Q: What does PBEsol give for Li2MgNi3H9 (P-3m1)?
A: The volume is 7 Å³/atom.